DFT results

Compound & Space group & Theory & Interband ε2 (0.5 eV) & Interband ε2 (0.75 eV) & Interband ε2 (1 eV) & Interband ε2 (1.25 eV) & Interband ε2 (1.5 eV) & Interband ε2 (2 eV) \\
\hline
tetragonal Ba2Ag3AuSb4 & P-4m2 & r2SCAN+rVV10 & 42 & 24 & 9.4 & 5.5 & 5.6 & 11 \\